Computed values

Q: What does MACE-MPA-0 (machine-learned potential) give for Co2GeLa2 (R-3m) (remark: doubtful: the cell is unstable against strain in DFT)?
A: The bulk modulus B0 is 55 GPa.

Q: What does r2SCAN give for FePbRuZr (F-43m)?
A: The bulk modulus B0 is 181 GPa.